Task: estimate the GLLB-SC result for chalcopyrite copper gallium telluride (+3% axial strain in the [100] direction).
Answer: mean electron effective mass 0.06 m_e

Task: estimate the HSE06+D3(BJ) result for monoclinic C₁₀H₂₄P₂O₄ in C2/m (pressure: 2 GPa).
Answer: mean electron effective mass 2.14 m_e

Q: What does LDA give for tetragonal Br4 Cl1 In1 Tl2 in I4mm?
A: The mean electron effective mass is 0.56 m_e.

Task: estimate the GAM result for orthorhombic tin monoselenide in Pnma (applied [100]–[010] shear of +3.6%).
Answer: mean electron effective mass 0.18 m_e

Q: What does LDA give for BaCrO4 in I41/a (at 10 GPa)?
A: The mean electron effective mass is 3.16 m_e.

Q: What does PBEsol+D3 give for rhombohedral La2 Mg1 O6 Si1 in R-3?
A: The mean electron effective mass is 0.83 m_e.

Q: What does PBEsol give for tetragonal O3 Sn1 Zr1 in P4mm (-1% axial strain in the [110] direction)?
A: The mean electron effective mass is 0.33 m_e.

Experimentally, unstrained GaSe (phase not stated) has an electron mass of 0.17 m_e (in the basal plane, direct-gap conduction band minimum).
Task: estimate the r²SCAN+D3(BJ) result for 3R-gallium selenide (+1.5% axial strain in the [11-20] direction).
Answer: mean electron effective mass 0.14 m_e

Q: What does HSE06 give for monoclinic Ba1 Bi2 Hf1 O8 in C2/m (remark: doubtful: two programs disagree under PBEsol)?
A: The mean electron effective mass is 0.36 m_e.

Task: estimate the r²SCAN+D3(BJ) result for monoclinic C₁₀H₄Br₂N₄S₄ in P2₁/c (pressure: 3 GPa).
Answer: mean electron effective mass 1.52 m_e

Q: What does PBEsol give for rhombohedral Ba1 O8 Se2 Tl2 in R-3m (applied [0001]–[11-20] shear of +5.4%)?
A: The mean electron effective mass is 0.58 m_e.

Task: estimate the AM05 result for trigonal Ag2 F6 Re1 in P-3m1.
Answer: mean electron effective mass 0.51 m_e